DFT results

At the DFT (r2SCAN) level, hexagonal Fe(IO3)3 (P63) shows an n-type DOS effective mass of 13 mₑ, an effective density of states in the conduction band at 300 K of 1.2e+21 per cm³, an E(next same-spin CB) − E(lowest CB) of 0.00 eV, an effective mass of holes of 3.0 mₑ, a valence band DOS mass of 4.4 mₑ and a NV (300 K) of 2.4e+20 per cm³. According to r²SCAN+U+rVV10, FrWCl6 (C2/c) has an n-type DOS effective mass of 6.7 mₑ, an effective density of states in the conduction band at 300 K of 4.4e+20 per cm³, an E(next same-spin CB) − E(lowest CB) of 0.02 eV, an effective mass of holes of 8.1 mₑ, a valence band DOS mass of 8.7 mₑ and a NV (300 K) of 6.4e+20 per cm³. At the DFT (r2SCAN) level, TbTmCu2O2Se2 (P4mm) shows an n-type DOS effective mass of 0.26 mₑ, an effective density of states in the conduction band at 300 K of 3.4e+18 per cm³, an E_CB2 − E_CB1 of 0.62 eV, an effective mass of holes of 0.82 mₑ, a valence band DOS mass of 2.5 mₑ and a NV (300 K) of 1e+20 per cm³. According to DFT (r2SCAN), Pb2MgWO6 (Pnma) has an n-type DOS effective mass of 2.2 mₑ, an effective density of states in the conduction band at 300 K of 8.3e+19 per cm³, an E_CB2 − E_CB1 of 0.00 eV, an effective mass of holes of 0.69 mₑ, a valence band DOS mass of 0.73 mₑ and a NV (300 K) of 1.6e+19 per cm³. At the r²SCAN+rVV10 level, monoclinic Hg4GeS6 (Cc) shows an n-type DOS effective mass of 0.11 mₑ, an effective density of states in the conduction band at 300 K of 9.6e+17 per cm³, an E_CB2 − E_CB1 of 1.47 eV, an effective mass of holes of 0.79 mₑ, a valence band DOS mass of 1.1 mₑ and a NV (300 K) of 2.7e+19 per cm³. According to r²SCAN+rVV10, tetragonal LiInBr4 (P-42c) has an n-type DOS effective mass of 0.50 mₑ, an effective density of states in the conduction band at 300 K of 8.9e+18 per cm³, an E_CB2 − E_CB1 of 0.41 eV, an effective mass of holes of 3.1 mₑ, a valence band DOS mass of 5.8 mₑ and a NV (300 K) of 3.5e+20 per cm³. At the r²SCAN+U+rVV10 level, trigonal RbKMnCl6 (P312) shows an n-type DOS effective mass of 8.4 mₑ, an effective density of states in the conduction band at 300 K of 6.1e+20 per cm³, an E(next same-spin CB) − E(lowest CB) of 0.00 eV, an energy of the opposite-spin conduction band minimum above the CBM of 1.75 eV, an effective mass of holes of 27 mₑ and a valence band DOS mass of 23 mₑ. According to r²SCAN+rVV10, tetragonal Ba4In2Te2Se5 (P4/mbm) has an n-type DOS effective mass of 6.5 mₑ, an effective density of states in the conduction band at 300 K of 4.2e+20 per cm³, an E_CB2 − E_CB1 of 0.00 eV, an effective mass of holes of 1.3 mₑ, a valence band DOS mass of 4.7 mₑ and a NV (300 K) of 2.6e+20 per cm³.